| compound | symmetry | method | remark | formation energy from the elements [eV per atom] | experiment |
|---|---|---|---|---|---|
| Al3NP2 | P6_3mc | BLYP | - | -0.9 | - |
| Ba4SrO5 | I4/m | SOGGA | doubtful: it includes the strain energy of another functional's geometry | -2.6 | - |
| OsPdP | F-43m | DFT-HSE06 | - | -0.3 | - |
| Ba2SnTe3 | P-3m1 | DFT (LDA) | doubtful: it includes the strain energy of another functional's geometry | -1.2 | - |
| LaCuSn | F-43m | RPA@r2SCAN | - | -0.7 | - |
| Zr2AuZn | Pmm2 | DFT-HSE06 | doubtful: it includes the strain energy of another functional's geometry | -0.3 | - |
| Y4RuAg3 | P4/mmm | DFT (LDA) | - | -0.4 | - |
| PtAu2Zn | P4mm | PET-OMat-S (machine-learned potential) | - | -0.2 | - |
| CdHgZn2Te4 | I-4 | DFT-PBEsol | - | -0.3 | - |
| Pt4SSe7 | P3m1 | DFT-r2SCAN | doubtful: it includes the strain energy of another functional's geometry | -0.4 | - |
| ZrHgSe2 | R3m | PET-MAD-S 1.6 (machine-learned potential) | - | -1.1 | - |
| C16 Al2Cu | - | optB86b-vdW | - | -0.2 | formation enthalpy = -9.75 kcal/mol, or -0.141 eV/atom (298 K) |